DFT results

| Formula | Space group | Theory | Crystal density [g/cm3] | Cohesive energy (E_coh) [eV/atom] | Total DOS at the Fermi energy [per eV per atom] |
|---|---|---|---|---|---|
| Mo2N2Ta | #194 | r2SCAN meta-GGA | 11.54 | 6.48 | 0.44 |